Computed values

| compound | space group | case | method | remark | surface energy σ [J/m²] | measured |
|---|---|---|---|---|---|---|
| Pd | Fm-3m | (111) facet, slab thickness = 20.1 Å | PBEsol | - | 1.69 | Pd (fcc, Fm-3m): mean surface energy 2.1 J/m² |
| LiAu3 | Pm-3m | (111) surface, 4.6 Å film | PBE | doubtful: it includes the strain energy of another functional's geometry | 0.60 | - |
| WMo | Imma | (010) facet, slab thickness = 6.7 Å | PBE | doubtful: it includes the strain energy of another functional's geometry | 3.10 | - |
| cubic BN | - | (110) facet, slab thickness = 11.5 Å | r2SCAN | doubtful: it includes the strain energy of another functional's geometry | 2.95 | - |